formula  symmetry  theory  elastic constant C44 [GPa]  elastic constant C55 [GPa]  elastic constant C66 [GPa]
K2MnO4  Pnma  r2SCAN+U  5.8  18.2  16.5